According to r2SCAN+rVV10, ZrN(100) + 9.5 O/nm² (adsorbed on the bare surface) (surface unit cell of 0.84 nm²) (remark: a rebuilt layer, which a real surface needn't reach; the slab may be too thin) has a q_O from Bader charge analysis, averaged over added O with 3 Zr in the first coordination shell of -1.33 e and a d_O-Zr (avg.), added O bound to 3 Zr of 2.146 angstrom.
According to r2SCAN on r2SCAN+rVV10 geometries, an O atom (bonded to C, and to W of the surface) of intact adsorbed benzaldehyde on bare W(110) surface (surface coverage 0.88 nm⁻²) has a Bader atomic charge q(O) in the electronic ground state of -1.12 e, a QTAIM charge of O in the presence of the core hole, including the hole's charge of -0.71 e and a screening electrons gained by the adsorbate with the core hole (Bader count, which overstates charge transfer) of 0.69.
At the r2SCAN ΔSCF on r2SCAN+rVV10 geometries level, a C atom (in C2H6N; bonded to 3 H and N; one of 2 alike) of the adsorbed product of the step Ti(NMe2)4 → Ti(NMe2)3* + NMe2* on bare Ru(0001) (coverage 0.99 per nm²) (remark: not checked against measurements; the product may have lower forms) shows a core-level C 1s binding-energy shift (relative to C bonded to 3 H and N in gaseous Ti(NMe2)4, a mean over 8 such atoms, after adding the adsorbate-free surface's work function) of -0.53 eV, an initial-state part of the C 1s shift (relative to C bonded to 3 H and N in gaseous Ti(NMe2)4, a mean over 8 such atoms, after adding the adsorbate-free surface's work function) of 1.90 eV and a final-state (screening) part of the C 1s shift (relative to C bonded to 3 H and N in gaseous Ti(NMe2)4, a mean over 8 such atoms, after adding the adsorbate-free surface's work function) of -2.43 eV.
At the PBEsol (partly with r2SCAN force constants) + T-matrix level, a Ge substitutional on Al in wurtzite aluminium nitride (q = +1) (remark: not checked against measurements; the defect's scattering is probably a little low; a charged defect's resonance can depend on the cell's size) shows a frequency of the lowest phonon-scattering resonance, sharp or broad, determined from scattering phase shifts of 6.3 THz.
At the HSE06 hybrid DFT level, C on Ga's site with added H near the interface of Al2O3 on GaN(0001) (depth 3.3 Å in the GaN, Ga-polar (0001) face against Al2O3, interface 1) (remark: one site in one model; not checked against measurements) shows a hydrogen binding energy (positive when bound, relative to the free atom) for a charge-conserving reaction at q = 0 of 3.61 eV and a hydrogen binding energy referenced to the isolated atom in the n-type limit (Fermi energy at the CBM of GaN, positive if favorable) of 3.47 eV.
At the ωB97M-V/C-PCM//B3LYP-D4 level, the aqueous cleavage of the Ga-Sb bond of Ga(OH)2(H2O)-SbH2 (a cluster model of GaSb) by HF (3 further explicit waters, etchant at 1 mol/L, a path on which the metal first binds the new group) (remark: this method missed its lab check; includes the metal's uptake of water; the metal may hold too few waters) shows a free energy of the product complex with respect to the isolated reactants at 25 °C of -12.9 kJ mol⁻¹.
According to ωB97X-D3(BJ), the transition state of the gas-phase protolysis Mo(CH3O)2Cl3 + CH3OH → Mo(CH3O)3Cl2 + HCl (doublet path) has an absolute frequency of the imaginary mode of 90 cm-1, a Σq_Hirshfeld (atoms of reactant 1) of 0.05 e and a total spin population on the atoms of the first reactant of 0.93.
At the HSE06 hybrid DFT level, the Ge dangling bond backed by Si_2Ge, with added H, in the interface region of SiO2 on a strain-relaxed Si0.5Ge0.5(001) substrate (d_int = 0.6 Å (in Si0.5Ge0.5, from interface #2)) (remark: one site in one model; a lower structure may be missing; this method missed its lab check) shows a hydrogen binding energy (positive when bound, relative to the free atom) for a charge-conserving reaction at q = 0 of 3.17 eV, a binding energy relative to an isolated H atom (positive if bound) with the Fermi level at the valence band maximum of Si0.5Ge0.5 of 3.17 eV, a binding energy relative to an isolated H atom with the Fermi level at midgap of Si0.5Ge0.5 (positive = bound) of 3.17 eV and a hydrogen binding energy referenced to the isolated atom in the n-type limit (Fermi energy at the CBM of Si0.5Ge0.5, positive if favorable) of 2.72 eV.
According to rev-vdW-DF2, the reaction CH3* → CH2* + H* on Al-terminated NiAl(100) (remark: this method missed its lab check) has an activation energy (Ea) relative to the adsorbed reactant state of 1.30 eV.
At the rev-vdW-DF2 level, Si2Cl6 adsorbed on Si-terminated CoSi2(111) precovered with 8.1 Cl per nm² (1.12 nm² surface supercell) (remark: this method missed its lab check on clean surfaces; the surface itself rearranges) shows an adsorption energy E_ads (negative = bound) of -0.34 eV and a change in adsorption energy relative to the clean surface (positive = weaker binding) of 0.15 eV.
According to binary-encounter-Bethe (BEB) theory on G0W0 levels//ωB97X-D3(BJ), gaseous ScF3 (name: scandium trifluoride) (remark: not checked against measurements) has a total ionisation cross section σ_ion for 200 eV electrons of 6.31 Å², a total ionisation cross section σ_ion for 500 eV electrons of 4.18 Å² and a total ionisation cross section σ_ion for 1000 eV electrons of 2.67 Å².
According to PBEsol on r2SCAN geometries, an additional silver atom in the amorphous Si3N4 matrix (charge state +1, EF at midgap, averaged over the lowest-energy site of each cell) (remark: not checked against measurements; a learned potential made the glass; the guest binds to a flaw of the glass in some cells) has a solution energy with bulk silver as the reference state of 1.47 eV and a solution energy relative to an isolated Ag atom of -1.62 eV.
According to binary-encounter-Bethe (BEB) theory on G0W0 levels//ωB97X-D3(BJ), gaseous ZnEt(NHtBu) (name: (tert-butylamido)(ethyl)zinc) (remark: not checked against measurements) has a ⟨σ_ion v⟩ for Maxwellian electrons at kT_e = 2 eV of 6.8e-16 m³/s, a ⟨σ_ion v⟩ for Maxwellian electrons at kT_e = 3 eV of 5e-15 m³/s, a ⟨σ_ion v⟩ for Maxwellian electrons at kT_e = 5 eV of 3.1e-14 m³/s and a ⟨σ_ion v⟩ for Maxwellian electrons at kT_e = 10 eV of 1.6e-13 m³/s.
At the CCSD(T)//ωB97X-D3(BJ) level, the gas-phase dissociative ionization e⁻ + GaMe2(NC4H8) → GaMe2 + NC4H8⁺ (rearranged) + 2 e⁻ (ligand: pyrrolidino) (remark: not checked against measurements) shows a thermochemical threshold at 0 K of 8.76 eV.
According to PBEsol on HSE06 geometries, a Ca substitutional on Al next to a Ge substitutional on Al in alpha-aluminium oxide in R-3c (charge -1, spin 1/2, about C3 symmetry, nucleus: Ge with 6 O at 2.02 to 2.05 Å, part of the defect and with the most spin) (remark: this charge is never the stable one; the isotropic part lacks core polarization) has an isotropic hyperfine coupling A_iso of the ⁷³Ge nucleus of -1449 MHz and a ⁷³Ge dipolar hyperfine constant T (A∥ = a_iso + 2T) of -1.50 MHz.
According to r2SCAN meta-GGA, a Be substitutional on Ga next to a S substitutional on O in monoclinic gallia (charge state +1, Ga site with 4 O neighbours at 1.84–1.87 Å and O site with 3 Ga neighbours at 1.84–1.94 Å) (remark: such values missed their lab check) has an initial-state O 1s core-level binding energy shift relative to pristine bulk for an atom 3.9 Å from the defect center (3rd highest value among 3 inequivalent site types at that distance) of 0.17 eV, an initial-state O 1s core-level shift (ΔBE) from pristine bulk for one atom in the shell 3.9 Å from the defect center, ranked 2nd of the shell's 3 site classes by decreasing value of 0.41 eV, an initial-state O 1s core-level binding-energy shift relative to the perfect crystal (single atom 3.9 Å from the defect center, highest value among 3 inequivalent sites at that distance) of 0.56 eV, an initial-state O 1s core-level binding energy shift relative to the pristine crystal for an atom 4.0 Å from the defect center of 0.20 eV, an initial-state O 1s core-level binding energy shift relative to the pristine crystal for an atom 4.1 Å from the defect center of 0.74 eV and an initial-state O 1s core-level binding energy shift relative to the pristine crystal for an atom 5.3 Å from the defect center of 0.57 eV.